formula  system  functional  net unpaired spin on all nitrogen atoms combined [electrons]  net unpaired spin on all oxygen atoms combined [electrons]  net unpaired spin on all silicon atoms combined [electrons]  net unpaired spin on all vanadium atoms combined [electrons]
sinoite (disilicon dinitride oxide)  vanadium replacing silicon, -1 charge state, S = 1, near-C1 symmetry  r2SCAN on HSE06 geometries  0.10  0.03  0.06  1.80